AcCuAs2 (space group Imm2) by r²SCAN+rVV10 => mass per unit volume 8.18 g/cm^3, formation energy with respect to competing phases -14 meV atom⁻¹, cohesive energy per atom 4.48 eV/atom, electronic DOS g(EF) 0.15 per eV per atom
strontium metaniobate (space group P2_1/c) by r²SCAN => mass per unit volume 5.14 g/cm^3, formation energy with respect to competing phases -32 meV atom⁻¹, cohesive energy per atom 6.65 eV/atom [experiment: density = 5.11 g/cm³ (monoclinic, 298 K)]
Li3Ti3Mo4Si4N16 (space group P2/m) by r²SCAN => mass per unit volume 4.95 g/cm^3, formation energy with respect to competing phases 31 meV atom⁻¹, cohesive energy per atom 5.71 eV/atom, electronic DOS g(EF) 0.08 per eV per atom
LaHgBi (space group P4/nmm) by optB86b-vdW => mass per unit volume 9.82 g/cm^3, formation energy with respect to competing phases 68 meV atom⁻¹, electronic DOS g(EF) 0.32 per eV per atom
Ba2GaGeN (space group P21/m) by r²SCAN+rVV10 => mass per unit volume 5.39 g/cm^3, formation energy with respect to competing phases -38 meV atom⁻¹, cohesive energy per atom 4.06 eV/atom
ordered CdSn0.5Si0.5P2 (space group I-4) by r²SCAN => mass per unit volume 4.41 g/cm^3, formation energy with respect to competing phases 4 meV atom⁻¹, cohesive energy per atom 3.18 eV/atom
LiPrSiO4 (space group I-4) by r²SCAN => mass per unit volume 4.72 g/cm^3, formation energy with respect to competing phases 37 meV atom⁻¹
Y7As3Se6 (space group C2/m) by r²SCAN+rVV10 => mass per unit volume 5.04 g/cm^3, formation energy with respect to competing phases 42 meV atom⁻¹, cohesive energy per atom 5.50 eV/atom
trivanadium heptoxide (space group C2/c) by r²SCAN+rVV10 => mass per unit volume 4.42 g/cm^3, formation energy with respect to competing phases 30 meV atom⁻¹, cohesive energy per atom 6.01 eV/atom
lithium barium fluoride (space group Pm-3m) by r²SCAN => mass per unit volume 5.29 g/cm^3, formation energy with respect to competing phases -18 meV atom⁻¹, cohesive energy per atom 5.05 eV/atom [experiment: density = 5.2 g/cm³]
SrY3Si8CN13 (space group P3) by r²SCAN => mass per unit volume 4.21 g/cm^3, formation energy with respect to competing phases 13 meV atom⁻¹, cohesive energy per atom 6.10 eV/atom
BaB2S (space group P4/nmm) by r²SCAN+rVV10 => mass per unit volume 4.16 g/cm^3, formation energy with respect to competing phases 35 meV atom⁻¹, cohesive energy per atom 5.70 eV/atom
NbCoNi14Cu14H16 (space group P4) by r²SCAN => mass per unit volume 8.43 g/cm^3, formation energy with respect to competing phases 43 meV atom⁻¹, cohesive energy per atom 3.65 eV/atom, electronic DOS g(EF) 0.34 per eV per atom
W2MoTe6 (space group Cm) by r²SCAN+rVV10 => mass per unit volume 8.76 g/cm^3, formation energy with respect to competing phases 24 meV atom⁻¹, cohesive energy per atom 4.36 eV/atom
Zr3Ta2N6 (space group P-3m1) by r²SCAN => mass per unit volume 8.89 g/cm^3, formation energy with respect to competing phases 155 meV atom⁻¹, cohesive energy per atom 7.11 eV/atom, electronic DOS g(EF) 0.24 per eV per atom
Co5Si (space group Pmmn) by r²SCAN => mass per unit volume 8.25 g/cm^3, formation energy with respect to competing phases 72 meV atom⁻¹, cohesive energy per atom 4.80 eV/atom, electronic DOS g(EF) 0.67 per eV per atom
Ta4CN3 (space group R3m) by r²SCAN => mass per unit volume 14.83 g/cm^3, cohesive energy per atom 7.81 eV/atom, electronic DOS g(EF) 0.292 per eV per atom
Li4Cr5F30 (space group P-1) by r²SCAN+U+rVV10 => mass per unit volume 3.23 g/cm^3, formation energy with respect to competing phases 4 meV atom⁻¹
ordered Hg0.5Cd0.25Zn0.25S (space group P222_1) by r²SCAN => mass per unit volume 6.10 g/cm^3, formation energy with respect to competing phases 25 meV atom⁻¹, cohesive energy per atom 2.45 eV/atom
cubic Laves phase HoAl2 by r²SCAN => mass per unit volume 6.12 g/cm^3, formation energy with respect to competing phases -94 meV atom⁻¹, electronic DOS g(EF) 0.66 per eV per atom [experiment: density = 6.095 g/cm³ (X-ray density)]
ScZr2N (space group Cmmm) by r²SCAN => mass per unit volume 5.48 g/cm^3, cohesive energy per atom 6.03 eV/atom, electronic DOS g(EF) 0.701 per eV per atom
ThSn2O4 (space group I4/mmm) by r²SCAN => mass per unit volume 7.50 g/cm^3, formation energy with respect to competing phases 72 meV atom⁻¹, cohesive energy per atom 5.93 eV/atom
CoAsP (space group Pbca) by r²SCAN => mass per unit volume 6.51 g/cm^3, formation energy with respect to competing phases 20 meV atom⁻¹, cohesive energy per atom 4.04 eV/atom
Co5Ga4Sb2 (space group C2/m) by r²SCAN => mass per unit volume 8.21 g/cm^3, cohesive energy per atom 3.73 eV/atom, electronic DOS g(EF) 0.409 per eV per atom
Pd2AuAl (space group I4/mmm) by r²SCAN => mass per unit volume 11.92 g/cm^3, formation energy with respect to competing phases 73 meV atom⁻¹, cohesive energy per atom 4.36 eV/atom, electronic DOS g(EF) 0.24 per eV per atom
potassium tetrafluoroscandate (space group Cmcm) by r²SCAN => mass per unit volume 2.64 g/cm^3, cohesive energy per atom 5.28 eV/atom
β′-lithium nickel phosphate by r²SCAN+U+rVV10 => mass per unit volume 4.03 g/cm^3, formation energy with respect to competing phases -19 meV atom⁻¹
Co2Ni3P3 (space group I-4m2) by r²SCAN => mass per unit volume 6.48 g/cm^3, formation energy with respect to competing phases 37 meV atom⁻¹, cohesive energy per atom 4.67 eV/atom, electronic DOS g(EF) 0.57 per eV per atom
InGaO3 (space group C2/c) by r²SCAN => mass per unit volume 6.28 g/cm^3, cohesive energy per atom 4.72 eV/atom
cubic zirconium nitride by r²SCAN => mass per unit volume 7.25 g/cm^3, formation energy with respect to competing phases 16 meV atom⁻¹, cohesive energy per atom 7.17 eV/atom, electronic DOS g(EF) 0.32 per eV per atom [experiment: density = 7.3 g/cm³ (rocksalt, X-ray density), cohesive energy = 335 kcal/mol]
Ru4Ir6Sb11Te9 (space group P1) by r²SCAN+rVV10 => mass per unit volume 10.07 g/cm^3, formation energy with respect to competing phases 34 meV atom⁻¹, cohesive energy per atom 4.60 eV/atom, electronic DOS g(EF) 0.17 per eV per atom
W7Sb8Se14 (space group P3) by r²SCAN+D4 => mass per unit volume 7.12 g/cm^3, formation energy with respect to competing phases 58 meV atom⁻¹